{"compound": "beta-Si3N4 (10-10) (clean surface)", "system": "surface N atom (bonded to 4 Si; 1.9 Å below the adsorbate-free surface's top heavy atom; one of 2 alike) beside reacted AlCl3 (split into AlCl (on N) and 2 × Cl (on Si)), coverage 0.76 per nm²", "method": "r²SCAN ΔSCF on r²SCAN+rVV10 geometries", "remark": "its lab check passed, but had no case like this; other products may be lower", "core-level N 1s binding energy (from the vacuum level of the adsorbate-free surface, calibrated to one measured line) [eV]": 403.90, "core-level N 1s binding-energy shift (relative to the substrate's own line) [eV]": 0.39, "initial-state part of the N 1s shift (relative to the substrate's own line) [eV]": 0.81, "final-state (screening) part of the N 1s shift (relative to the substrate's own line) [eV]": -0.42}